DFT results

[r²SCAN] amorphous In-Ga-Zn oxide (In:Ga:Zn = 1:2:1), In atom (neighbours O at 2.06, 2.12, 2.18, 2.31 and 2.63 Å; H at 1.76 Å; nearest metal Ga at 3.12 Å; 1.76 Å from the defect) at an O vacancy holding two H (charge +2; as one H on metal and a hydroxyl; the missing O was bonded to 2 In, 1 Ga and 1 Zn; nearest metals Zn at 2.0 Å, Ga at 2.1 Å, In at 2.5 Å, In at 2.9 Å and Ga at 3.2 Å) (remark: such values missed their lab check, which had only other elements; a learned potential made the glass): quadrupole coupling C_Q of ¹¹⁵In = -346 MHz, field-gradient asymmetry η = 0.48
[DD-PBE0] Cl_O in amorphous In-Zn oxide (In:Zn = 1:1), nearest neighbors of the original O atom: Zn (1.96 Å), In (2.09 Å), In (2.14 Å), Zn (2.22 Å) (remark: a learned potential made the glass; not checked against measurements; one site in one model): reaction energy of filling the O vacancy (negative if favourable) (from ½Cl2, charge 0 when empty and +1 when filled, Fermi level at the conduction band minimum) = -2.05 eV, reaction energy of filling the O vacancy (negative if favourable) (from ½Cl2, charge +2 when empty and +1 when filled, Fermi level at the conduction band minimum) = -1.86 eV
[LAK + Landauer transport] Zn solute at the Rh Σ5(210)[001] STGB (fcc), Rh-site substitution, solute areal density 1.24 nm⁻² (remark: the same calculation in r2SCAN missed its lab check on pure metals' clean boundaries; may not be converged): specific resistance added to the clean boundary's = 0.067 fΩ m², specific resistance = 0.369 fΩ m², mean electron reflection probability = 46.7 %, Landauer conductance per area = 1.266 ×10¹⁵ S/m²
[r2SCAN+rVV10] wz-CoO(0001) with 5.7 bridging OH nm⁻², as a model of the native oxide on cobalt, reaction C6H6N* + H2O → aniline + OH* at a full inhibitor layer of aniline (bound by aniline + OH* → C6H6N* + H2O; 3.6 per nm²), lateral cell area: 1.40 nm²: Bader charge of the reacting N atom at the transition state = -1.26 e, Bader charge of the reacting O atom at the transition state = -1.25 e, Bader charge of the reacting H atom at the transition state = 0.55 e
[PBEsol + Landauer transport] Al at the (10-13)[1-210] symmetric tilt grain boundary in hcp Ru, Ru-site substitution, solute areal density 4.5 nm⁻² (remark: the same calculation in r2SCAN missed its lab check on pure metals' clean boundaries; may not be converged): specific resistance added to the clean boundary's = 0.325 fΩ m², specific resistance = 0.645 fΩ m², mean electron reflection probability = 53.0 %, Landauer conductance per area = 0.8227 ×10¹⁵ S/m²
[HSE06-D3(BJ)//r2SCAN+rVV10] amorphous HfO2 surface with an OH density of 6.7 nm⁻², MoCl5 adsorbed on a full inhibitor layer of acetic acid (bound by AcOH + OH* → C2H3O2* + H2O; 6.7 per nm²), less one molecule per cell,, lateral cell area: 1.19 nm² (remark: not checked against measurements; includes a rearrangement of the surface; one patch of a glass that a learned potential made): molecular adsorption energy (negative if bound) = -1.51 eV
[RPBE on r2SCAN geometries] ZrC (space group Fm-3m), Cu migration by the interstitial mechanism (remark: not checked against measurements): migration barrier (in all three dimensions) = 1.22 eV, solution energy at the highest saddle (against bulk Cu) = 6.18 eV
[transition-state theory on r2SCAN+rVV10 with PBEsol's prefactor] one adsorbed Ir atom at an A-type step (square microfacet) of Ir(111) with an alternating Ir–Ru step edge (remark: this method missed its lab check on barriers; the slab's magnetism may be an artefact; the added element's arrangement is assumed; the prefactor is assumed, and may be tenfold off): rate per path of descending the step by exchange (25 °C) = 2.1e+09 s⁻¹, rate per path of descending the step by exchange (100 °C) = 9.1e+09 s⁻¹, rate per path of descending the step by exchange (250 °C) = 4.8e+10 s⁻¹, rate per path of descending the step by exchange (400 °C) = 1.2e+11 s⁻¹
[HSE06 on r2SCAN geometries] amorphous In-Zn oxide (In:Zn = 1:3), Zn atom (bonded to 4 O at 1.92 to 2.13 Å), defect-free, quenched sample 1 (remark: such values missed their lab check; a learned potential made the glass; the sign means little, as η is near 1): quadrupole coupling C_Q of ⁶⁷Zn = 34.3 MHz
[optB88-vdW//rev-vdW-DF2] surface reaction CH3CC_ads → CH2CC_ads + H_ads on CoAl(110), Al/Co termination (remark: not checked against measurements): reaction energy (each species adsorbed separately) = 0.16 eV
[r²SCAN] polar orthorhombic HfO2 (space group Pca2_1) with compensating V_O on 3.12% of O sites and Sr on 6.25% of cation sites, the dopants filling adjacent cation planes normal to the b axis in turn, zero stress, Hf30Sr2O62 supercell, homogeneous switching with the polar and spacer layers exchanging roles (remark: not checked against measurements): switching barrier = 96.8 meV per formula unit, energy of the reversed state relative to the start, with the dopants left in place = 43.8 meV per formula unit, spontaneous polarization (half the charge switched along c) = 42.4 μC/cm²
[r²SCAN] bcc Mo Σ13(510)[001] symmetric tilt GB with Ru solute, Mo-site substitution, solute areal density 1.32 nm⁻²: shortest Ru-Mo distance = 2.52 Å, Bader charge of the Ru solute = -0.89 e, expansion normal to the boundary, relative to the clean one = -0.02 Å
[r2SCAN+rVV10 with HSE06 band edges] α-SnO (space group P4/nmm), Mo on Sn's site (remark: an unsure finite-size correction; less sure for a partly filled d or f shell; this method missed its lab check): transition level above valence band (+1/0) = 0.20 eV, transition level below conduction band (+1/0) = 0.07 eV
[rev-vdW-DF2] CH3CHC adsorbed on Al3Sc(111) exposing both Al and Sc atoms: net Bader charge on the adsorbate = -1.45 e, work function change on adsorption (one adsorbate per 1.16 nm²) = -0.39 eV, highest harmonic wavenumber of the adsorbate = 3002 cm-1
[r2SCAN+rVV10] Be-doped zinc-blende ZnO (4.17% of cations replaced), σ = 0, single SQS configuration, Zn46Be2O48 (remark: not checked against measurements): lattice constant a = 4.506 Å
[detailed balance with unit sticking on r2SCAN+rVV10//rev-vdW-DF2] C6H6 bound to the (001) face of β-Mo2N terminated by both molybdenum and nitrogen (remark: the same calculation in rev-vdW-DF2 missed its lab check on binding energies): log10 of the desorption rate constant in s⁻¹ (200 °C) = -13.4, log10 of the desorption rate constant in s⁻¹ (300 °C) = -8.1, log10 of the desorption rate constant in s⁻¹ (400 °C) = -4.4
[transition-state theory on ωB97M-V//r2SCAN+rVV10] amorphous Al2O3 surface with an OH density of 7.2 nm⁻², reaction Mo(CO)6 → Mo(CO)5* + CO at a full inhibitor layer of butylamine (bound by BuNH2 + OH* → C4H10N* + H2O; 3.6 per nm²), less one molecule per cell,, 10 Pa gas pressure, 1.11 nm² cell (remark: not checked against measurements; an unconfirmed saddle; one patch of a glass that a learned potential made; the slab has a lower form; with estimated vibrations): Arrhenius activation energy of the reaction from the adsorbed state (250 °C) = 1.08 eV, log10 of the rate constant of the reaction from the adsorbed state in s⁻¹ (250 °C) = 2.0, log10 of the reverse rate constant in s⁻¹ (250 °C) = 11.4, log10 of the reaction probability per collision (250 °C) = -8.4
[ωB97X-D3(BJ)] gaseous Se(SiH3)⁻, singlet, anion of: (silyl)selenium: Se-Si distance = 2.184 Å
[r2SCAN+rVV10] coincidence interface of Al3Sc(111) with Ti(0001), domain matching at 1:4 surface unit cells, 0° twist, Ti carrying strains of -1.6% and -1.6% (remark: not checked against measurements; an idealized interface): work of cleaving inside the Al3Sc, leaving its interfacial layer attached = 2.94 J/m²
[ωB97M-V//ωB97X-D3(BJ)] gas-phase dissociative ionization e⁻ + ZnCl2(py) → ZnCl(py)⁺ + Cl + 2 e⁻, py: pyridine (remark: not checked against measurements): thermochemical threshold energy at 0 K = 10.35 eV
[r²SCAN] Sc-substituted polar orthorhombic HfO2 with Sc on 6.25% of cation sites and 1.56% of the O sites vacant to compensate it, (111) film, equibiaxial strain -3%, one SQS realization, cell contents Hf30Sc2O63 (remark: not checked against measurements): lattice constant a = 5.167 Å, lattice constant b = 4.975 Å, lattice constant c = 5.034 Å
[r²SCAN] monoclinic ZrO2, substitutional Cr on the Zr site (Cr_{Zr}), spin-polarized, total moment 1 μB at charge state +1 and 2 μB at charge state 0 (remark: the host also self-traps holes; from an extrapolated curve; such barriers missed their lab check, and real ones can be far lower): classical capture barrier from the configuration-coordinate curves (hole capture at charge 0) = 0.02 eV, Marcus capture barrier (hole capture at charge 0) = 0.03 eV
[r2SCAN+rVV10//rev-vdW-DF2] CHCC* on Si-terminated PtSi(011) (setting with b < a < c) (remark: the same calculation in rev-vdW-DF2 missed its lab check): formation energy (against CH4(g) and H2(g)) = 5.88 eV
[ωB97M-V/SMD//B3LYP-D4 with no outer waters] [CrO4]²⁻(aq), tetrahedral, S = 0: Wiberg bond order from Cr to oxo = 1.35
[ωB97M-V//ωB97X-D3(BJ)] the gas-phase dissociative electron attachment e⁻ + SiMe2I2 → SiMeI2⁻ + CH3 (remark: not checked against measurements): thermochemical threshold energy at 0 K = 1.14 eV
[GGA-PBEsol] substitutional Ti on the Rh site at the Σ3 (112)[1-10] symmetric tilt grain boundary of CsCl-type RhAl, one solute per 0.87 nm² of boundary area (remark: not checked against measurements): segregation energy from a substitutional site in bulk RhAl (negative if bound) (most stable site) = -0.71 eV
[r2SCAN-D4//ωB97X-D3(BJ)] gas-phase dissociative ionization e⁻ + Te(vinyl) → Te⁺ + C2H3 + 2 e⁻ (remark: not checked against measurements): thermochemical threshold energy at 0 K = 11.60 eV
[r2SCAN+rVV10] Au atom adsorbed on divacancy-defective free-standing graphene, adsorbed state, 70-atom supercell of the sheet: work function (on the atom's side) = 4.76 eV
[RPBE] supported Cu_6 cluster on bare NiAl(110), prior to any reaction with the substrate (remark: the same calculation in r2SCAN+rVV10 missed its lab check): energy of the heaped or upright form less the flat-lying form = 0.38 eV
[GGA-PBEsol] Ge(100)-2×1 saturated with one OH and one H per dimer (OH groups aligned on one side of the row), band of the Ge-O stretch of OH bonded to Ge and Hf (one mode per cell) at the reacting site after the step O-H* + HfCl4 → O-HfCl3* + HCl, lateral cell size 1.3 nm² (remark: the product may have lower forms): harmonic wavenumber = 502 cm-1
[r2SCAN+rVV10] Cu(100) slab, initially bare, with H surface coverage of 1.0 atoms per square nanometre, lateral cell area of 1.01 nm² (remark: from a provisional projection): mean H-Cu ICOHP (added H bonded to 4 Cu) = -0.95 eV, mean H-Cu bond order ICOBI (added H bonded to 4 Cu) = 0.12
[HSE06 on r2SCAN geometries] amorphous InGaZnO4 (cooled at 270 K/ps), In atom (bonded to 5 O; 3.59 Å from the defect) at an O vacancy holding one H (charge -1; as H on metal; the missing O was bonded to 2 In, 1 Ga and 1 Zn; nearest metals Ga at 1.8 Å, Zn at 1.9 Å, In at 2.3 Å, In at 3.5 Å and In at 3.6 Å) (remark: such values missed their lab check, which had only other elements; a learned potential made the glass; metals trap two of the electrons, and in HSE06 such forms are almost never as stable as charge +1; includes a lasting rearrangement of the glass): quadrupole coupling C_Q of ¹¹⁵In = -148 MHz